Compound & Symmetry & System & Method & Remark & Highest-frequency Γ mode without LO–TO splitting [1/cm] \\
\hline
Bi2Te3-type In2Te3 & R-3m & -2.4% uniaxial strain along [0001] & HSE06+D3(BJ) & without LO-TO splitting & 159 \\